{"formula": "low-cristobalite SiO2(101) (single-silanol coverage: 4.9 nm⁻²)", "case": "band of the O-H stretch of weakly hydrogen-bonded OH bonded to Si (the higher in wavenumber of 2 such; 3 modes per cell) at the reacting site before the step O-H* + Hf(OiPr)4 → O-Hf(OiPr)3* + iPrOH, 1.6 nm² supercell", "xc": "r2SCAN+rVV10", "average length of the stretching bonds [Å]": 0.964, "interatomic force constant along the bond axis, from the Cartesian Hessian [eV/Å²]": 48.9, "d(H···O) [Å]": 2.55}
{"formula": "β-Si3N4(0001) with 6.0 NH2 and 6.0 NH per nm²", "case": "band of the Mo-N stretch of N bonded to Mo and Si (mixed with the Si-N stretch of N bonded to Mo and Si; twist of NH2 bonded to two Si; one mode per cell) at the reacting site before the step N-MoCl4* + NH3 → N-MoCl3(NH2)* + HCl (earlier: MoCl5 binds at N-H and loses Cl as HCl; one surface proton had also moved), 1.5 nm² cell", "xc": "r2SCAN+rVV10", "average length of the stretching bonds [Å]": 1.722, "interatomic force constant along the bond axis, from the Cartesian Hessian [eV/Å²]": 40.8, "share of the assigned vibration in the band [%]": 42}
{"formula": "Si0.5Ge0.5(100) bearing OH at the Si end and H at the Ge end of each dimer, zigzagging along the dimer row", "case": "band of the Si-O stretch of OH bonded to Si (2 modes per cell) at the reacting site after the step O-H* + MoO2Cl2 → O-MoO2Cl* + HCl, 1.2 nm² supercell", "xc": "r2SCAN+rVV10", "remark": "one random arrangement of the alloy; the product may have lower forms", "average length of the stretching bonds [Å]": 1.650, "interatomic force constant along the bond axis, from the Cartesian Hessian [eV/Å²]": 25.3, "share of the assigned vibration in the band [%]": 71}
{"formula": "bare Si(001)-2×1", "case": "band of the Sn-H stretch of SnH bonded to three Si (one mode per cell) at the reacting site after the step AsH3(g) → AsH2* + H* (at the two atoms of one dimer (bare Si and bare Sn)), 2.4 nm² supercell", "xc": "r2SCAN+rVV10", "remark": "the product may have lower forms", "average length of the stretching bonds [Å]": 1.715, "interatomic force constant along the bond axis, from the Cartesian Hessian [eV/Å²]": 12.4}
{"formula": "Ru(0001) (clean)", "case": "band of the symmetric Ru-C stretch of CH3 bonded to three Ru (2 modes per cell) at the reacting site before the step AlMe2* → AlMe* + Me* (earlier: AlMe3 monomer dissociates at its bond to Me), 1.0 nm² supercell", "xc": "r2SCAN+rVV10", "remark": "one Me had left the Al atom beforehand, which the equation doesn't show; other bonds also changed, which the equation doesn't show", "average length of the stretching bonds [Å]": 2.288, "interatomic force constant along the bond axis, from the Cartesian Hessian [eV/Å²]": 2.4}
{"formula": "Al(111) (clean)", "case": "band of the antisymmetric C-H stretch of CH3 bonded to N (2 modes per cell) at the reacting site after the step SiMe3(NMe2) → SiMe3* + NMe2*, 1.1 nm² supercell", "xc": "DFT (PBEsol)", "remark": "the product may have lower forms", "average length of the stretching bonds [Å]": 1.108}
{"formula": "Mo(110) (clean)", "case": "band of the Mo-N stretch of N bonded to two C and two Mo (mixed with the skeletal bend at N bonded to two C and two Mo; one mode per cell) at the reacting site after the step NMe2* → MeN=CH2* + H* (earlier: NMe2 is adsorbed alone), 1.1 nm² supercell", "xc": "rev-vdW-DF2", "remark": "the product may have lower forms", "average length of the stretching bonds [Å]": 2.122}
{"formula": "hydroxylated monoclinic HfO2(-111) slab carrying 2.3 bridging and 2.3 terminal OH groups per square nanometer", "case": "band of the Hf-O stretch of O bonded to Hf and Mo (mixed with the antisymmetric Hf-O stretch of O bonded to three Hf and Mo; Mo-O stretch of O bonded to three Hf and Mo; one mode per cell) at the reacting site after the step O-H* + MoO2Cl2 → O-MoO2Cl* + HCl, 1.3 nm² supercell", "xc": "DFT (PBEsol)", "remark": "the product may have lower forms", "average length of the stretching bonds [Å]": 2.197}
{"formula": "hydroxylated α-Al2O3(0001) (15.3 bridging OH/nm²)", "case": "band of the O-H stretch of OH bonded to two Al (2 modes per cell) at the reacting site after the step O-H* + O-SiMe2(NMe2)* → (O)2SiMe2* + HNMe2 (earlier: SiMe2(NMe2)2 binds at O-H and loses NMe2 as HNMe2), 1.4 nm² supercell", "xc": "DFT (PBEsol)", "remark": "the product may have lower forms", "average length of the stretching bonds [Å]": 0.968}
{"formula": "amorphous InGaZnO4 with 6.9 OH/nm²", "case": "band of the Si-O stretch of OH bonded to Si (mixed with the bend of OH bonded to two Zn; one mode per cell) at the reacting site after the step O-SiH2(NEt2)* + H2O → O-SiH2(OH)* + HNEt2 (earlier: SiH2(NEt2)2 binds at O-H and loses NEt2 as HNEt2), 1.2 nm² supercell", "xc": "DFT (PBEsol)", "remark": "one small patch, and a learned potential made the glass; the product may have lower forms", "average length of the stretching bonds [Å]": 1.640}
{"formula": "bare Cu(110)", "case": "band of the symmetric C-H stretch of CH3 bonded to Si (3 modes per cell) at the reacting site after the step SiMe3(NMe2) → SiMe3* + NMe2*, 1.1 nm² cell", "xc": "DFT (PBEsol)", "remark": "the product may have lower forms", "average length of the stretching bonds [Å]": 1.107}
{"formula": "Ir(111) (clean)", "case": "band of the antisymmetric C-H stretch of CH3 bonded to N (2 modes per cell) at the reacting site after the step SiMe3* → SiMe2* + Me* (earlier: SiMe3(NMe2) dissociates at its bond to NMe2), 1.0 nm² supercell", "xc": "rev-vdW-DF2", "remark": "the product may have lower forms", "average length of the stretching bonds [Å]": 1.105}